Calculated properties

We ran optB88-vdW on a (11-20) film of PdAgSn2 (about 10 Å thick, with Ga for the outermost Sn) and found that its electronic DOS in a window of about ±0.2 eV centered on the Fermi energy is 0.473 states/eV per atom. We ran r²SCAN on neutral antisite Al on the Ni sublattice (site 2 of 3) in AlNi₄Sr₂Ge₃ (P4̄m2) (30-atom cell) and found that its average outward displacement of the defect's nearest neighbors is 0.135 angstrom and its max. displacement of host atoms is 0.169 angstrom. When the (101̄0) face of Cu₂Mg (P6₃/mmc) (8.5 Å film) is calculated with r2SCAN+D3(BJ)-ATM, the electronic DOS in a window of about ±0.2 eV centered on the Fermi energy is 0.382 states/eV per atom. We ran PBEsol on a neutral vacancy on the Cu sublattice in InCuCoSc (F4̄3m) (32-atom cell, from the pure elements) and found that its E_form is 0.2 eV. When RbAgI2 (I-4m2) is calculated with r²SCAN, the effective mass of electrons is 0.27 m₀. When Sc₄CSeS₂ (I4/mmm) is calculated with PBEsol, the enthalpy of formation is -1.6 eV/atom. We ran PET-MAD-S 1.6 (machine-learned potential) on Bi substituting for Sb in Zn3SbI3 (Pm) (1 in 4) and found that its substitutional energy is 0.6 eV. When Sn₅RhLa (P4/mmm) is calculated with HSE06, the electronic DOS in a window of about ±0.4 eV centered on the Fermi energy is 0.400 states/eV per atom. We ran HSE06 on Mg substituting for Pd (next to 7 Pd and 5 Ti) in Ti2Pd3 (C2/m) (1 in 18) and found that its electronic DOS in a window of about ±0.4 eV centered on the Fermi energy is 0.492 states/eV per atom. We ran r2SCAN-L on a Cd dopant on an Al site (site 3 of 3) in Al₂GaInP₄ (P4̄m2) (1 in 8) (remark: doubtful: it includes the strain energy of another functional's geometry) and found that its substitutional energy is 2.0 eV. We ran PBEsol on Fe substituting for S in InS (Pnnm) (1 in 16) (remark: doubtful: it relaxed to a cell whose proportions differ from the given one's by over 8%) and found that its M_tot per cell is 2 μ_B and its maximum spin magnetic moment on a single atom is 2.161 μ_B. We ran r2SCAN+SOC on the (110) face of AlWTaTi (P4mm) (9.2 Å film) and found that its surface formation energy is 2.5 J/m².